Simulation summary

At the HSE06 level, CaSc2O4 (calcium scandium oxide) (Pmmn, no. 59) shows a lattice thermal conductivity along the a axis at room temperature from the Boltzmann transport equation with HSE06 of 4.15 W m⁻¹ K⁻¹, a lattice thermal conductivity κ_b at room temperature from HSE06 BTE calculations of 7.09 W m⁻¹ K⁻¹, a κ_L,c (300 K, BTE, HSE06) of 7.42 W m⁻¹ K⁻¹, a mean free path above which phonons carry half of the heat at room temperature (Boltzmann transport, HSE06) of 23.0 nm, a κ_L,avg (300 K, isotopically pure, BTE, HSE06) of 6.27 W m⁻¹ K⁻¹ and a four-phonon scattering rate normalized to the total rate for heat-carrying phonons at room temperature (BTE at the HSE06 level) of 6.6 %.